Simulation summary

Calculations on N(S) (next to 2 Cd and 2 Hg) in ordered Cd0.5Hg0.25Zn0.25S (P-4m2) (1/16 substitution) with HSE06 hybrid DFT (remark: doubtful: it includes the strain energy of another functional's geometry) yield an energy of substitution of 4.42 eV.
With r²SCAN+D3(BJ), we obtain for Hf(Zn) in wurtzite ZnS (1/18 substitution) an energy of substitution of 1.73 eV.
Calculations on Ca(Mg) in NaMgSb (P4/nmm) (1/16 substitution) with mBEEF (remark: doubtful: it includes the strain energy of another functional's geometry) yield an energy of substitution of -0.26 eV.
Calculations on In(Ag) (site 1 of 2) in Ag3PS4 (Pmn21) (1/12 substitution) with r²SCAN+D3(BJ) (remark: doubtful: it relaxed to a cell whose proportions differ from the given one's by over 8%) yield an energy of substitution of 0.07 eV.
With r²SCAN+D3(BJ)-ATM, we obtain for Cl substituting for C in Hf3CSb (Cmcm) (1 in 6) an energy of substitution of 1.54 eV.
Calculations on Hf(In) (site 1 of 2) in In2GaAl3P6 (P3m1) (1/6 substitution) with HSE06 hybrid DFT (remark: doubtful: it includes the strain energy of another functional's geometry) yield an energy of substitution of 0.26 eV.
With DFT-LDA, we obtain for Zn substituting for Al in AgAlSe2O8 (C2/m) (1 in 4) (remark: doubtful: it includes the strain energy of another functional's geometry) an energy of substitution of 5.03 eV.
With r²SCAN+rVV10, we obtain for Br substituting for O in delafossite AgAlO2 (R-3m) (1 in 14) an energy of substitution of 5.34 eV.
Calculations on P(O) (site 1 of 5) in Sr4Ti4O11 (Pmm2) (1/22 substitution) with r2SCAN meta-GGA (remark: doubtful) yield an energy of substitution of 5.76 eV.
With r²SCAN+rVV10, we obtain for vanadium substituting for Cu in 3R-LaCuO2 (1/8 substitution) an energy of substitution of 0.00 eV.
Calculations on Ga substituting for Al (site 1 of 2) in YNi2Al3 (P6/mmm) (1 in 18) with r2SCAN meta-GGA yield an energy of substitution of 0.14 eV.
Calculations on Ru(Co) in Heusler TaCo2Al (1/16 substitution) with MS-PBEl (remark: doubtful: it includes the strain energy of another functional's geometry) yield an energy of substitution of -0.05 eV.
Calculations on Cd substituting for Hg (4-fold site) in Rb5Hg19 (I4/m) (1 in 19) with DFT (PBEsol) yield an energy of substitution of 0.29 eV.
With optB88-vdW, we obtain for Bi(Zr) in Co2ZrSi2 (I4/mmm) (1/5 substitution) (remark: doubtful: it includes the strain energy of another functional's geometry) an energy of substitution of 4.40 eV.
With rSCAN, we obtain for O(N) (1-fold site) in LiN3 (R-3m) (1/24 substitution) (remark: doubtful: it includes the strain energy of another functional's geometry) an energy of substitution of 0.96 eV.
With r2SCAN meta-GGA, we obtain for Sb substituting for W (site 1 of 3) in TaW3S5Se3 (P3m1) (1 in 9) (remark: doubtful: it includes the strain energy of another functional's geometry) an energy of substitution of 4.61 eV.